First-principles data

| Formula | Space group | Theory | ⟨ε2^inter⟩ (λ = 800–2500 nm) | Mean absorption cross section per unit volume of a small sphere in water at wavelengths from 700 to 1350 nm [μm² per μm³] | Mean absorption cross section per unit volume of a small sphere in water at wavelengths from 400 to 700 nm [μm² per μm³] |
|---|---|---|---|---|---|
| Li3Mg3Pd3Si2P | Imm2 | r2SCAN | 16.2 | 17.7 | 9.8 |